formula	space group	method	bulk modulus B [GPa]
tetragonal ScTe4	P4/mcc	r2SCAN+rVV10	30